Q: What does r²SCAN give for Co$_3$Ru$_2$Si$_5$ in C2/m, no. 12?
A: The average of the 12 shortest interatomic distances from the Ru site is 2.599 Å.

Q: What does GGA-PBEsol give for Co$_2$NiPt$_4$Ru in P2/m, no. 10?
A: The average of the 12 shortest interatomic distances from the Ru site is 2.667 Å.

Task: estimate the GGA-PBEsol result for Co$_2$Ni$_2$Pt$_5$Ru in P2/m, no. 10.
Answer: average of the 12 shortest interatomic distances from the Ru site 2.669 Å

Q: What does r²SCAN give for Fe$_2$Ni$_5$Pt$_4$Ru$_2$ in Cm, no. 8?
A: The average of the 12 shortest interatomic distances from the Ru site is 2.643 Å.

Task: estimate the GGA-PBEsol result for Ni$_4$PtRu in C2/m, no. 12.
Answer: average of the 12 shortest interatomic distances from the Ru site 2.534 Å

Q: What does GGA-PBEsol give for Fe$_3$Ru$_5$ in P2/m, no. 10?
A: The average of the 12 shortest interatomic distances from the Ru site is 2.598 Å.

Task: estimate the r²SCAN result for RuNi2Cu5 in C2/m.
Answer: average of the 12 shortest interatomic distances from the Ru site 2.556 Å

Task: estimate the r²SCAN result for IrRu3 in C2/m.
Answer: average of the 12 shortest interatomic distances from the Ru site 2.689 Å

Task: estimate the r²SCAN result for FeRuCo16 in C2/m.
Answer: average of the 12 shortest interatomic distances from the Ru site 2.544 Å

Q: What does GGA-PBEsol give for MoRuCo in P21/m?
A: The average of the 12 shortest interatomic distances from the Ru site is 2.633 Å.

Q: What does r²SCAN give for Ru$_3$Ta$_2$ in C2/m, no. 12?
A: The average of the 12 shortest interatomic distances from the Ru site is 2.786 Å.